Calculated properties

LDA run on TaS2 (R-3m) finished: density of states within about 0.2 eV of the Fermi level = 0.481 states/eV per atom, mean Fermi velocity = 5.392 10⁵ m/s
GGA-PBE run on MnO2 (P42nm), N substituting for O, 1 in 24 finished: largest spin moment on one atom = 2.518 μB
rev-vdW-DF2 run on FeNiB2 (P21/m), (010) surface, 6.0 Å film (remark: doubtful) finished: density of states within about 0.2 eV of the Fermi level = 0.480 states/eV per atom
GGA-PBEsol run on TiMoCu2 (Pmn21), (100) surface, 4.4 Å film (remark: doubtful) finished: work function = 4.1 eV
HSE06@PBE run on InGaSe2 (R3m), two-dimensional (2D) nanosheet, 2 layers thick (remark: doubtful) finished: ionization potential = 6.1 eV
PW91 run on Cu (Fm-3m), (311) surface, 9.7 Å film finished: surface energy = 1.9 J/m² [observed: Cu (Fm-3m): mean surface energy 1.65 J/m²]
GGA-PBE run on Mg2SnSiN4 (I-4) finished: mean electron mass = 0.25 electron masses
HSEsol run on In3GaN4(010) surface (Cm), film 5.2 angstroms in thickness finished: calculated smallest direct gap = 1.418 eV
MACE-MPA-0 (machine-learned potential) run on Ba2ZnSb2 (C2/c), substitutional Hg on the Zn site, 1 out of 6 finished: substitution energy = 0.4 eV
GGA-PBEsol run on WN(10-10) surface (P63mc), film 7.5 angstroms in thickness finished: work function = 4.4 eV [observed: WN (phase not stated): work function 5 eV (capacitor top electrode material)]
HSE06 run on Pb3Sn2Se4S (Cm) (remark: doubtful: it includes the strain energy of another functional's geometry) finished: energy of mixing from Pb3Sn2S5 and Pb3Sn2Se5 in the C2/m structure = 2.598 meV/atom
GGA-PBE run on cubic perovskite CaSnO3 (Pm-3m), substitutional Sc on the Ca site, 1 out of 8 (remark: doubtful) finished: net spin moment of the cell = 0.481 μB, largest spin moment on one atom = 0.408 μB